- In3ScO6 [R-3], on the lattice of Y3ScO6: PBEsol (remark: without LO-TO splitting) top optical phonon 581 cm⁻¹
- Hf4BN3 [Pm-3m]: PBEsol density of states within about 0.2 eV of the Fermi level 0.280 states/eV per atom
- ZrWS4 [P-6m2]: BEEF-vdW volume 22 Å³ per atom
- Cd2SbAsS4Br2 [Cm]: r2SCAN+rVV10+SOC (remark: doubtful: the cell and its end members may not have kept one structure) energy of mixing from CdAsS2Br and CdSbS2Br in the C2/m structure 3.113 meV/atom